Calculated properties

Compound  Space group  System  Theory  Remark  Result
monoclinic (P21/c) Hf0.5Zr0.5O2 with La on 3.12% of the cation sites, Gd on 3.12% of the cation sites and compensating vacancies on 1.56% of the O sites  -  stress-free, one quasi-random Hf15Zr15LaGdO63 cell  r2SCAN  not checked against measurements  energy relative to the polar Pca21 phase -35.5 meV per formula unit
amorphous In-Ga-Zn-O (In:Ga:Zn = 2:3:1)  -  O atom (bonded to 2 In and 2 Ga; 3.52 Å from the defect) at an O vacancy (charge +2; the missing O was bonded to 4 In; nearest metals In at 2.2 Å, In at 2.4 Å, In at 2.6 Å, Ga at 2.7 Å and In at 2.8 Å)  r2SCAN  such values missed their lab check; a learned potential made the glass; the sign means little, as η is near 1  quadrupole coupling C_Q of ¹⁷O 2.78 MHz; field-gradient asymmetry η 0.97
stack of MoSe2, WSe2 and WSe2 (bottom to top) in AbA BcB CaC stacking  -  site order bottom to top, uppercase = anion, coherently strained layers  optB86b-vdW  not checked against measurements; sensitive to the choice of valence shells  interlayer binding energy (per interface) 24.74 meV/Å²
α-aluminum oxide  -  La atom occupying an Al lattice site complexed with a La atom occupying an Al lattice site, charge -1, spin 1/2, about C1 symmetry, nucleus: Al with 6 O at 1.81 to 1.99 Å, 3.86 Å from the atom with the most spin  HSE06  -  quadrupole coupling eQVzz/h of ²⁷Al -5.49 MHz; field-gradient asymmetry η 0.39; net spin on the atom (in its Voronoi cell) 0.009 electrons; net s spin on the atom (in its PAW sphere) 0.006 electrons; net p spin on the atom (in its PAW sphere) 0.003 electrons; net d spin on the atom (in its PAW sphere) 0.001 electrons
bare anatase TiO2(101)  -  F atom (bonded to C, and to Ti of the surface; one of 2 alike) of intact adsorbed hexafluorobutadiene, coverage 0.86 per nm²  r2SCAN ΔSCF on r2SCAN+rVV10 geometries  its lab check passed, but had no case like this; at best metastable, as a reacted form is lower  core-level F 1s binding energy (from the vacuum level of the adsorbate-free surface, calibrated to one measured line) 693.31 eV
formation of Ru(SiH2Cl)Cl3(CO)2 from RuCl2(CO)2 and SiH2Cl2 by gas-phase oxidative addition  -  -  transition-state theory with Eckart tunneling on PBE0-D3(BJ)//ωB97X-D3(BJ) (ωB97X-V for some structures)  the same calculation in ωB97M-V missed its lab check on rates; a lower saddle may exist; needs a change of spin, so may be far slower; may be far slower at low pressure; a path in another spin may be far faster  log10 of the rate constant in cm³ molecule⁻¹ s⁻¹ (100 °C, triplet path, high-pressure limit) -35.2; log10 of the rate constant in cm³ molecule⁻¹ s⁻¹ (200 °C, triplet path, high-pressure limit) -30.8; log10 of the rate constant in cm³ molecule⁻¹ s⁻¹ (300 °C, triplet path, high-pressure limit) -27.8; log10 of the rate constant in cm³ molecule⁻¹ s⁻¹ (400 °C, triplet path, high-pressure limit) -25.8
HfZrO4  Pc  Co on Hf's site, polar orthorhombic phase, Hf and Zr in alternate (001) planes, charge +1, spin 1, about C1 symmetry, nucleus: Co with 6 O at 1.85 to 1.95 Å, part of the defect and with the most spin  HSE06  not checked against measurements; a lower, rearranged state exists; the ground state is unsure  quadrupole coupling eQVzz/h of ⁵⁹Co -121 MHz; field-gradient asymmetry η 0.41
wurtzite GaN  P63mc  Cd on Ga's site next to interstitial Li, charge +1, spin 1/2, about Cs symmetry, nucleus: Ga with 4 N at 1.94 to 1.95 Å, 3.49 Å from the atom with the most spin  HSE06  the isotropic part lacks core polarization  principal ⁶⁹Ga hyperfine value (smallest in size) -20.1 MHz; principal ⁶⁹Ga hyperfine value (middle in size) -21.4 MHz; principal ⁶⁹Ga hyperfine value (largest in size) -21.4 MHz
CH3C(CH)(O)O(a) → CH3C(C)(O)O(a) + H(a) on the Ir(100) facet  -  -  rev-vdW-DF2  this method missed its lab check  activation barrier from the adsorbed reactant 0.77 eV
hafnon (hafnium silicate)  -  Cu atom occupying a Si lattice site  r2SCAN with HSE06 band edges  this method missed its lab check on levels  zero phonon line (electron capture at charge -1) 4.03 eV; relaxation energy (electron capture at charge -1) 0.91 eV; mean phonon energy (electron capture at charge -1) 76 meV; lower bound on the Huang Rhys factor (electron capture at charge -1) 12.0; classical barrier to nonradiative capture (electron capture at charge -1) 2.69 eV; emission width at 300 K (electron capture at charge -1) 0.65 eV
the gas-phase ion-pair formation e⁻ + GaCl2(hfac) → GaCl(hfac)⁺ + Cl⁻ + e⁻  -  hfac: hexafluoroacetylacetonato  r2SCAN-D4//ωB97X-D3(BJ)  not checked against measurements  thermochemical threshold energy at 0 K 8.15 eV
diamond cubic silicon  -  substitutional Pt impurity complexed with a substitutional S impurity, charge +1, spin 1/2, about C1 symmetry, nucleus: Si with 4 Si at 2.35 to 2.37 Å, 5.97 Å from the atom with the most spin  r2SCAN on HSE06 geometries  -  net spin on the atom (in its Voronoi cell) 0.026 electrons